We ran DFT (r2SCAN) on an extra Al atom in amorphous MgSiO3 (charge 0, mean over cells) (remark: not checked against measurements; a learned potential made the glass; charge or spin leaves the guest in some cells; may be too low, as a lower state was found) and found that its barrier to diffuse 10 Å from its lowest-energy site is 3.63 eV.